Simulation summary

C diffusion along the coincidence interface of W(001) with TiN(001) (8:9 coincidence cell, rotation angle 45°, TiN strained by -0.2% and -0.2%) was studied in DFT (PBEsol) (remark: the same calculation in r2SCAN missed its lab check; an idealized interface), where its segregation energy from the energetically most favorable site in bulk tungsten (negative if exothermic) equals -2.54 eV.

Within r2SCAN meta-GGA, the arsenic–boron complex (As_{Si}–B_{C}) in 4H-silicon carbide (P63mc, No. 186) (on the quasi-cubic site of C and the quasi-cubic site of Si, net spin 1 μB at charge +1 and 0 μB at charge 0) (remark: one charge would lose its carrier to a band; such energies were too low in their lab check) is found to have a vertical photoluminescence energy for electron capture at charge +1 of 2.51 eV and an optical ionization energy (vertical) for hole detrapping from charge +1 of 0.09 eV.

The nearest metal to an H on metal at an O vacancy holding one H (charge +1) in amorphous In-Ga-Zn-O (In:Ga:Zn = 2:1:2) was studied in HSE06 on r2SCAN geometries (remark: such values missed their lab check; a learned potential made the glass; some sites include a lasting rearrangement of the glass), where its ⁷¹Ga nuclear quadrupole coupling constant C_Q (largest absolute value, 9 sites with Ga in that position) equals 26.6 MHz and its 1σ spread of the ⁷¹Ga NQCC (C_Q, absolute value) across 9 Ga-occupied sites equals 7.0 MHz.

AlI3 adsorbate on Al/Sc-terminated Al3Sc(111) with a preadsorbed Me-amd density of 2.5 nm⁻² (2.03 nm² cell, Me-amd: N,N'-dimethylacetamidinate) was studied in RPBE//rev-vdW-DF2 (remark: the same calculation in rev-vdW-DF2 missed its lab check on clean surfaces; an adsorbed state may be short-lived; it may split as it lands; the clean surface's cell may differ in width), where its adsorption energy penalty vs. the clean surface (positive = weaker binding) equals 0.98 eV.

Within DFT (PBEsol), H diffusion along the fcc Ir Σ3[1-10](111) STGB (remark: the same calculation in r2SCAN missed its lab check) is found to have a segregation energy from the energetically most favorable site in bulk iridium (negative if exothermic) of 0.00 eV.

Within optB88-vdW//rev-vdW-DF2, the overall reaction ZrCl4(g) + 6 Al(CH3)3(g) = ZrAl2(s) + 4 Al(CH3)2Cl(g) + 10 CH3(g) (remark: this method missed its lab check, putting depositions too far uphill) is found to have a reaction energy (electronic) of 17.07 eV, a Gibbs free energy of reaction at 200 °C and 1 bar partial pressure of each gas of 11.81 eV, a Gibbs free energy of reaction at 300 °C and 1 bar partial pressure of each gas of 10.88 eV and a Gibbs free energy of reaction at 400 °C and 1 bar partial pressure of each gas of 9.96 eV.

the reaction HCOOH* → HCO* + OH* on Ru(0001) precovered with 1.3 hfac per nm² (1.59 nm² cell, hfac: hexafluoroacetylacetonate) was studied in rev-vdW-DF2, where its r(C···O) of the scissile bond in the transition structure equals 2.03 angstrom, its magnitude of the imaginary vibrational wavenumber at the saddle point, slab kept rigid equals 255 1/cm, its net charge on the adsorbate at the saddle point (Bader partitioning) equals -0.65 e and its ZPE correction to the forward barrier equals -0.09 eV.

the gas-phase dissociative ionization e⁻ + WCl5(NEt2) → WCl5⁺ + NEt2 + 2 e⁻ was studied in B2GP-PLYP-D3(BJ)//ωB97X-D3(BJ) (remark: not checked against measurements), where its reaction threshold energy from thermochemistry at 0 K equals 10.99 eV.

Within r2SCAN+rVV10, hexafluorobutadiene adsorbed on bare hexagonal La2O3(0001) (coverage 0.83 per nm², reacted: split into 3 × F (on La) and C4F3 (on La and O), 3 C-F bonds opened) (remark: not checked against measurements; other products may be lower) is found to have an E_ads for reactive adsorption from the gas phase (negative if exothermic) of -5.52 eV.

Within HSE06 hybrid DFT, O on N's site with added H near the interface of Si3N4 on the polar faces of Al0.25Ga0.75N (depth 4.1 Å in Al0.25Ga0.75N from interface 1 between metal-polar (0001) Al0.25Ga0.75N and Si3N4) (remark: one site in one model) is found to have a total spin magnetic moment (q = +1) of 1 μB and a maximum on-site spin moment from Hirshfeld partitioning, on Ga, charge state +1 of 0.29 μB.

A neutral N atom on Ge's site in Ge(110) surface covered with adsorbed chlorine (1.36 nm² surface cell) was studied in r2SCAN+rVV10 (remark: includes a rearrangement of the surface; includes the strain of a crowded layer; the dopant has lost some of that site's bonds), where its ⟨d(N–host)⟩ for the bonds of N in the top atomic layer equals 1.90 angstrom.

Within HSE06 hybrid DFT, B on Si's site next to Ge on Si's site in beta-Si3N4 (P63/m) (charge 0, spin 1/2, about Cs symmetry, nucleus: N with 1 B at 1.69 Å, 1 Si at 1.81 Å and 1 Ge at 1.89 Å, with the most spin) is found to have an isotropic ¹⁴N hfcc of 32.7 MHz, a ¹⁴N anisotropic hyperfine constant b (A∥ = a + 2b) of 37.1 MHz, a C_Q(¹⁴N) of 2.95 MHz, an asymmetry parameter η of 0.29, a net spin within the atom's Voronoi cell of 0.748 electrons and a s contribution to the site's PAW-sphere spin magnetisation of 0.021 electrons.